| Compound | Symmetry | System | Method | Remark | Result |
|---|---|---|---|---|---|
| trigonal Cu₅Al | P3m1, No. 156 | - | DFT (PBEsol) | - | density of states within about 0.4 eV of the Fermi level 0.309 states/eV per atom |
| monoclinic Sc₂Ge₂Se₅ | Cm, No. 8 | (010) facet, 10.9 Å thin film | DFT (PBEsol) | - | calculated band gap 1.27 eV |
| tetragonal MnFe₂B | I4̄, No. 82 | - | HSE06 hybrid DFT | - | magnetic moment 2.21 μB/atom |
| ZrAuGa | P-6m2 | - | r2SCAN+SOC | - | volume 18.4 Å³/atom |
| rhombohedral MgCo₄Ga₃ | R3̄m, No. 166 | (112̄0) facet, 6.1 Å thin film | HISS | doubtful: it includes the strain energy of another functional's geometry | surface energy -0.17 J/m2 |
| monoclinic Ba₅Mg₄In₄ | C2/m, No. 12 | - | DFT (PBEsol) | doubtful: it relaxed to a cell whose proportions differ from the given one's by over 8% | formation energy -0.31 eV/atom |
| orthorhombic TaNb₅As₃P₃ | Imm2, No. 44 | neutral Ta vacancy, 48 atoms per supercell | DFT (PBEsol) | - | density of states within about 0.4 eV of the Fermi level 0.398 states/eV per atom |
| Ca2VN3 | Cmc21 | - | HISS | - | calculated widest gap near the Fermi level 3.465 eV; calculated gap between filled and empty levels 3.465 eV |